{"compound": "TaSn3S4Se4", "space_group": "P2/m", "system": "neutral S vacancy (next to 3 Sn), 24-atom cell, from the pure elements", "method": "MACE-MPA-0 (machine-learned potential)", "remark": "doubtful: it includes the strain energy of another functional's geometry", "defect formation energy [eV]": 1.32}
{"compound": "RbNdS2", "space_group": "R-3m", "system": "(11-20) surface, 4.1 Å film", "method": "DFT (PBEsol)", "ionization potential [eV]": 3.91}
{"compound": "AlZn2CaSi", "space_group": "I-4m2", "system": "(100) facet, thickness t = 8.0 Å", "method": "PET-OMAD-S (machine-learned potential)", "surface energy [J/m²]": 0.90}
{"compound": "Ba4Mg4PbGe3", "space_group": "I4mm", "method": "hybrid DFT (HSE06)", "density of states within about 0.4 eV of the Fermi level [states/eV per atom]": 0.088, "energy of mixing from BaMgPb and BaMgGe in the P4/nmm structure [meV/atom]": 13.54}
{"compound": "Pd2Pt7", "space_group": "P-31m", "system": "(0001) facet, thickness t = 13.5 Å", "method": "MS-PBEl", "remark": "doubtful: it includes the strain energy of another functional's geometry", "surface energy [J/m²]": 1.65}
{"compound": "PtCo", "system": "thin (10-10)-oriented layer, thickness ≈ 9 Å, Ni substituted for the outermost Pt", "method": "HSE03", "work function [eV]": 4.85}
{"compound": "CsAcTe2", "space_group": "R-3m", "system": "(11-20) surface, 9.7 Å film", "method": "DFT (r2SCAN)", "electron affinity [eV]": 2.16}
{"compound": "TaHfC2", "space_group": "P4/nmm", "system": "(001) facet, thickness t = 9.0 Å", "method": "r²SCAN+SOC", "density of states within about 0.2 eV of the Fermi level [states/eV per atom]": 0.260}
{"compound": "Sb2Se2Te", "space_group": "R-3m", "system": "Br(Te) center, 1-in-7 replacement", "method": "r²SCAN+D4", "substitution energy [eV]": -0.47}
{"compound": "Ga2IrRuSr", "space_group": "I-4m2", "system": "neutral Ru(Ir) center, pure-element reservoirs, 25-atom supercell", "method": "hybrid DFT (HSE06)", "remark": "doubtful: it includes the strain energy of another functional's geometry", "defect formation energy [eV]": 1.28}
{"compound": "Sc2Ni4GaGe3", "space_group": "P-4m2", "method": "DFT (PBEsol)", "density of states within about 0.4 eV of the Fermi level [states/eV per atom]": 0.614}
{"compound": "ZrTiSe4", "space_group": "P2/m", "system": "Ag substituting for Zr, 1 in 4", "method": "optB88-vdW", "density of states within about 0.4 eV of the Fermi level [states/eV per atom]": 0.346}
{"compound": "RuBaP", "space_group": "P4/nmm", "method": "DFT (PBEsol)", "density of states within about 0.4 eV of the Fermi level [states/eV per atom]": 0.636, "shear modulus (Hill average) [GPa]": 21.56, "Young's modulus (Hill average) [GPa]": 54.19, "elastic constant C11 [GPa]": 130.9, "elastic constant C12 [GPa]": 36.42, "elastic constant C13 [GPa]": 12.52}
{"compound": "GaPO2S2", "space_group": "P1", "system": "I(S) center (site 1 of 2), 1-in-12 replacement", "method": "PET-OMat-S (machine-learned potential)", "substitution energy [eV]": 1.12}
{"compound": "gamma-Ti3O5", "space_group": "C2/c", "system": "Cr substituting for Ti (site 2 of 2), 1 in 12", "method": "hybrid DFT (HSE06)", "net spin moment of the cell [μB]": 0.000, "largest spin moment on one atom [μB]": 2.569}
{"compound": "Zr2Hf", "space_group": "P6/mmm", "system": "neutral Zr(Hf) center, simulation box of 36 atoms", "method": "DFT (r2SCAN)", "mean outward shift of the defect site's first shell of neighbours [Å]": 0.007, "largest shift of a host atom [Å]": 0.007}